At the transition-state theory on HSE06-D3(BJ)//r2SCAN+rVV10 with a ωB97M-V cluster correction level, the etch step H(g) → H (on its neighbour Si), with the surface's Si-Si parted (the first reaction of H• near the Si-Si back bond of (*Si)2(*SiCl)SiCl) on Si(100) 2×1 with both atoms of every dimer bearing one Cl (simulation cell with a 1.18 nm² cross-section parallel to the surface) (remark: r2SCAN+rVV10 missed its lab check on barriers; a lower path may exist; another bond may react more easily; semilocal DFT tends to lower or remove radicals' barriers; the saddle may be that of another motion) shows a log10 of the rate of crossing the barrier in s⁻¹ (from the gas at 1 Torr, per free site, 25 °C) of 3.9, a log10 of the rate of crossing the barrier in s⁻¹ (from the gas at 1 Torr, per free site, 250 °C) of 4.5 and a log10 of the rate of crossing the barrier in s⁻¹ (from the gas at 1 Torr, per free site, 600 °C) of 4.8.

At the transition-state theory on RPBE//r2SCAN+rVV10 level, the reaction O-AlMe(OiPr)* + O3 → O-Al(OiPr)(CH2-OOOH)* (oxidant's insertion; following O-H* + AlMe2(OiPr) → O-AlMe(OiPr)* + CH4; the grafted Al is bonded to one O and one OH of the surface) on α-cristobalite SiO₂(101) surface with a single-silanol density of 4.9 nm⁻² (cell cross-section 1.63 nm² parallel to the surface) (remark: not checked against measurements; one determinant describes ozone poorly) shows a log10 of the rate of crossing the barrier in s⁻¹ (from the gas at 1 Torr, per free site, 100 °C) of -9.1, a log10 of the rate of crossing the barrier in s⁻¹ (from the gas at 1 Torr, per free site, 200 °C) of -6.8, a log10 of the rate of crossing the barrier in s⁻¹ (from the gas at 1 Torr, per free site, 300 °C) of -5.2 and a log10 of the rate of crossing the barrier in s⁻¹ (from the gas at 1 Torr, per free site, 400 °C) of -4.1.